Computed values

Q: What does scalar-relativistic PBE0 give for the beryllium–zirconium neutral-atom pair in isolation (lowest electronic state found, relative to the separate atoms) (remark: not checked against measurements)?
A: The interaction energy (0.1 Å apart) is 10961.6 eV, the interaction energy (0.125 Å apart) is 7562.8 eV, the interaction energy (0.15 Å apart) is 5463.8 eV, the interaction energy (0.2 Å apart) is 3173.1 eV, the interaction energy (0.25 Å apart) is 2055.4 eV and the interaction energy (0.3 Å apart) is 1416.4 eV.

Q: What does RPBE//rev-vdW-DF2 give for the reaction MoCp(CO)2(NO)(g) + 2 O2(g) → Mo(s) + 7 CO(g) + 5/2 H2(g) + 1/2 N2(g) (remark: this method missed its lab check, putting depositions too far uphill)?
A: The electronic reaction energy is -2.10 eV, the reaction free energy with each gas at 1 bar (200 °C) is -7.79 eV, the reaction free energy with each gas at 1 bar (300 °C) is -8.80 eV and the reaction free energy with each gas at 1 bar (400 °C) is -9.81 eV.